hydroxylated β-Ga2O3(010) slab with terminal and bridging OH densities of 5.8 and 5.8 nm⁻², respectively, plus 1.5 adsorbed HF per nm², periodic surface cell, 1.37 nm² in area by r2SCAN+rVV10 (remark: from a provisional projection) → mean ICOHP per H-O bond, added H with 1 O neighbors -9.24 eV, ICOBI-derived mean bond order of H–O bonds formed by added H having 1 O in the first coordination shell 0.75
otherwise bare In2O3(111) slab in the bixbyite structure carrying 3.4 adsorbed HCl per nm², periodic surface cell, 1.78 nm² in area by r2SCAN+rVV10 (remark: from a provisional projection) → mean ICOHP per H-O bond, added H with 1 O neighbors -9.09 eV, ICOBI-derived mean bond order of H–O bonds formed by added H having 1 O in the first coordination shell 0.78
fluorinated α-Al2O3(0001), with 15.3 bridging F per nm², after adsorbing 1.5 HF per nm², 1.37 nm² cell by r2SCAN+rVV10 (remark: a rebuilt layer, which a real surface needn't reach; from a provisional projection) → mean ICOHP per H-O bond, added H with 1 O neighbors -9.21 eV, ICOBI-derived mean bond order of H–O bonds formed by added H having 1 O in the first coordination shell 0.77
initially bare MgO(100), after adsorbing 5.7 HF per nm², 1.41 nm² cell by r2SCAN+rVV10 (remark: a rebuilt layer, which a real surface needn't reach; from a provisional projection) → mean ICOHP per H-O bond, added H with 1 O neighbors -9.50 eV, ICOBI-derived mean bond order of H–O bonds formed by added H having 1 O in the first coordination shell 0.80
(101)-oriented α-cristobalite SiO2 with a starting surface fluorine density of 4.9 atoms/nm² and HF then adsorbed to 0.6 molecules/nm², periodic surface cell, 1.63 nm² in area by r2SCAN+rVV10 (remark: a rebuilt layer, which a real surface needn't reach; from a provisional projection) → mean ICOHP per H-O bond, added H with 1 O neighbors -9.13 eV, ICOBI-derived mean bond order of H–O bonds formed by added H having 1 O in the first coordination shell 0.79
hydroxylated wz-ZnO(0001) with a bridging OH density of 5.6 nm⁻², after HCl adsorption to 1.8 nm⁻², periodic surface cell, 1.08 nm² in area by r2SCAN+rVV10 (remark: a rebuilt layer, which a real surface needn't reach; from a provisional projection; the polar slab has an unscreened field) → mean ICOHP per H-O bond, added H with 1 O neighbors -8.83 eV, ICOBI-derived mean bond order of H–O bonds formed by added H having 1 O in the first coordination shell 0.70
(111)-oriented bixbyite Y2O3 hydroxylated to 3.1 bridging OH per nm² and then covered with 1.0 adsorbed HF per nm², periodic surface cell, 1.94 nm² in area by r2SCAN+rVV10 (remark: from a provisional projection) → mean ICOHP per H-O bond, added H with 1 O neighbors -9.37 eV, ICOBI-derived mean bond order of H–O bonds formed by added H having 1 O in the first coordination shell 0.83
fluorinated monoclinic HfO2(001) with 7.6 bridging F/nm², after adsorption of 5.7 HF/nm², periodic surface cell, 1.05 nm² in area by r2SCAN+rVV10 (remark: a rebuilt layer, which a real surface needn't reach; from a provisional projection; the starting surface has a lower form) → mean ICOHP per H-O bond, added H with 1 O neighbors -9.19 eV, ICOBI-derived mean bond order of H–O bonds formed by added H having 1 O in the first coordination shell 0.74
clean (110) surface of rutile-phase TiO2 following HCl adsorption to a coverage of 5.2 molecules/nm², periodic surface cell, 1.15 nm² in area by r2SCAN+rVV10 (remark: a rebuilt layer, which a real surface needn't reach; from a provisional projection; sensitive to the slab's thickness) → mean ICOHP per H-O bond, added H with 1 O neighbors -8.88 eV, ICOBI-derived mean bond order of H–O bonds formed by added H having 1 O in the first coordination shell 0.70
clean (110) surface of rutile-phase SnO2 following HCl adsorption to a coverage of 4.7 molecules/nm², periodic surface cell, 1.29 nm² in area by r2SCAN+rVV10 (remark: from a provisional projection; sensitive to the slab's thickness) → mean ICOHP per H-O bond, added H with 1 O neighbors -8.90 eV, ICOBI-derived mean bond order of H–O bonds formed by added H having 1 O in the first coordination shell 0.73